DFT results

We ran DFT-r2SCAN on substitutional Cu in silicon-I (charge -1) (remark: such values missed their lab check; the ground state's spin is unsure; one k-point can split like atoms by about 0.3 eV; the frozen core may make Si's shifts 10 to 20% too large) and found that its initial-state Si 2p binding-energy shift from the perfect crystal (one atom 2.3 Å from the defect's centre, the 3rd highest in value of 3 sorts there) is -0.85 eV, its initial-state Si 2p binding-energy shift from the perfect crystal (mean over 2 atoms 2.3 Å from the defect's centre, the 2nd highest in value of 3 sorts there) is -0.63 eV, its initial-state Si 2p binding-energy shift from the perfect crystal (one atom 2.3 Å from the defect's centre, the highest in value of 3 sorts there) is -0.32 eV, its initial-state Si 2p binding-energy shift from the perfect crystal (mean over 2 atoms 3.7 Å from the defect's centre) is -0.24 eV, its initial-state Si 2p binding-energy shift from the perfect crystal (mean over 4 atoms 3.8 Å from the defect's centre, the lower in value of 2 sorts there) is -0.36 eV and its initial-state Si 2p binding-energy shift from the perfect crystal (mean over 2 atoms 3.8 Å from the defect's centre, the higher in value of 2 sorts there) is -0.23 eV.